Calculated properties

Fe2Pd9Sn [P4/mmm]; r2SCAN meta-GGA; principal component of the electric field gradient at the iron site 0.13 ×10²¹ V/m²; asymmetry parameter η of the Fe EFG tensor 0.00
NaCdAuTe2 [Pccm]; r²SCAN+rVV10; electron effective mass along b 0.22 m_e; effective mass of electrons along the crystallographic c axis 0.24 m_e; electron effective mass along a 0.87 m_e
Cu2GePdSe4 [I-42m]; r2SCAN meta-GGA; CIE 1976 lightness 56; CIE a* 8; b* coordinate in CIELAB colour space 7; C*ab 10
Y3Ir2PdAl3 [P-62m]; r2SCAN meta-GGA; Y 4d partial density of states at the Fermi level per eV per Y atom 0.61; Ir 5d partial density of states at the Fermi level per eV per Ir atom 0.39; Pd 4d partial density of states at the Fermi level per eV per Pd atom 0.16; Al 3p partial density of states at the Fermi level per eV per Al atom 0.47
Mn2TiW [P4/mmm]; r2SCAN meta-GGA; Drude plasma frequency 4.66 eV; root-mean-square Fermi velocity 6.90 ×10⁵ m/s; product of electrical resistivity ρ and carrier mean free path λ 15.8 ×10⁻¹⁶ Ω m²; minimum plasma energy ħω_p 4.62 eV; largest principal value of ωp 4.73 eV; ρλ product along the best axis 15.3 ×10⁻¹⁶ Ω m²
Ag2Au4Ga [Cmmm]; r2SCAN meta-GGA; interband imaginary permittivity ε″ at 0.5 eV 80; interband imaginary permittivity ε″ at 0.75 eV 76; interband imaginary permittivity ε″ at 1 eV 54; interband imaginary permittivity ε″ at 1.25 eV 28; interband imaginary permittivity ε″ at 1.5 eV 15; interband imaginary permittivity ε″ at 2 eV 10
Fe2Pd9Sb [P4/mmm]; r2SCAN meta-GGA; magnetic moment 0.00 μB/atom
CaF8Y2 [Fmm2]; r²SCAN+SOC; r2SCAN+SOC band gap 8.11 eV